DFT results

We ran transition-state theory on HSE06-D3(BJ)//r2SCAN+rVV10 with a CCSD(T) cluster correction on the reaction GeH4(g) + Cl* → H* + GeH3Cl(g) (exchange with a surface group; the two bonds swap partners) at a surface Si atom on Cl-terminated Si(111) (surface supercell of 1.15 nm²) (remark: not checked against measurements) and found that its common logarithm of the barrier-crossing frequency per free site, in s⁻¹, from the gas at 1 Torr and 400 °C is -14.9, its common logarithm of the barrier-crossing frequency per free site, in s⁻¹, from the gas at 1 Torr and 600 °C is -10.9, its common logarithm of the barrier-crossing frequency per free site, in s⁻¹, from the gas at 1 Torr and 800 °C is -8.3 and its common logarithm of the barrier-crossing frequency per free site, in s⁻¹, from the gas at 1 Torr and 1000 °C is -6.5.